- O vacancy in low-density a-InGaZnO4 (density 5.53 g/cm³), mean over sites: r2SCAN (remark: a learned potential made the glass; not checked against measurements; the RPA puts such levels lower in energy; some of its traps are shallow in r2SCAN, and may ionise in a larger cell) transition level (2+/0) below Ec -0.13 eV, depth of the ε(+2/0) transition level below the CBM, after any downhill hop at each charge -0.23 eV, Ec − Et(+2/0), both charges kept at one site -0.05 eV
- H at an interstitial site in amorphous In-Ga-Zn oxide (In:Ga:Zn = 1:1:2 at. ratio), 162-atom sample no. 1: HISS (remark: a learned potential made the glass; not checked against measurements) (+1/-1) transition level below the conduction band minimum (most stable site for each charge state, hydride only for charge -1) -0.47 eV, EC − ε(+1/-1) with each charge state at its lowest-energy site -0.28 eV
- oxygen interstitial defect in a-In-Zn-O, In/Zn = 1/2, at a site where it rests at charge 0 as a peroxide ion, with O bonded to Zn at 2.00 Å, Zn at 2.07 Å, In at 2.24 Å, and O bonded to In at 2.19 Å, In at 2.51 Å: r2SCAN (remark: a learned potential made the glass; not checked against measurements, and a related check on crystals missed; the RPA puts such levels lower in energy; one site in one model) transition level (0/2−) below Ec 0.57 eV
- oxygen interstitial defect in a-Ga-Zn-O, Ga/Zn = 2/1, at a site where it rests at charge 0 as a peroxide ion, with O bonded to Ga at 2.04 Å, Ga at 2.21 Å, and O bonded to Zn at 1.94 Å, Ga at 2.03 Å: HISS (remark: a learned potential made the glass; not checked against measurements, and a related check on crystals missed; a single hole may be bound too weakly; one site in one model) acceptor level (0/−) below Ec 1.90 eV, double acceptor level (−/2−) below Ec 2.42 eV, acceptor level (0/−) above Ev 2.37 eV, double acceptor level (−/2−) above Ev 1.84 eV
- N dopant at the O site of amorphous In-Zn-O with cation ratio In:Zn = 1:3, mean over sites: DD-PBE0 (remark: a learned potential made the glass; not checked against measurements, and a related check on crystals missed; a single hole may be bound too weakly) donor level (+/0) below Ec 0.85 eV, acceptor level (0/−) below Ec 1.03 eV, donor level (+/0) above Ev 1.91 eV, acceptor level (0/−) above Ev 1.74 eV
- O vacancy holding one H in amorphous In-Ga oxide (In:Ga = 2:1), mean over 3 sites with 1 In + 2 Ga around the site: HSE06 (remark: a learned potential made the glass; not checked against measurements; the RPA puts such levels lower in energy; leaves out sites that trap nothing; some of its traps are shallow in r2SCAN, and may ionise in a larger cell) transition level (+/−) below Ec -1.13 eV, depth of the ε(+1/-1) transition level below the CBM, after any downhill hop at each charge -1.26 eV
- interstitial H in amorphous In-Ga-Zn oxide (In:Ga:Zn = 1:3:2), 168-atom sample no. 3: r2SCAN (remark: a learned potential made the glass; not checked against measurements; the RPA puts such levels lower in energy) (+1/-1) transition level below the conduction band minimum (most stable site for each charge state, hydride only for charge -1) -1.05 eV, EC − ε(+1/-1) with each charge state at its lowest-energy site -0.80 eV
- interstitial O in amorphous In-Zn oxide (In:Zn = 2:1), at a site where it rests at charge 0 as a peroxide ion, with O bonded to In at 2.22 Å, In at 2.25 Å, and O bonded to In at 2.22 Å, In at 2.31 Å, Zn at 2.40 Å: HSE06 (remark: a learned potential made the glass; not checked against measurements, and a related check on crystals missed; the RPA puts such levels lower in energy; one site in one model) transition level (0/2−) below Ec 0.57 eV
- F dopant at the O site of amorphous In-Ga-O with cation ratio In:Ga = 3:1, at an O site originally bonded to Ga at 1.84 Å, Ga at 1.98 Å, In at 2.24 Å, In at 2.43 Å: r2SCAN (remark: a learned potential made the glass; not checked against measurements; one site in one model; in a larger cell the conduction band may take its electrons) transition level (+/−) below Ec -1.52 eV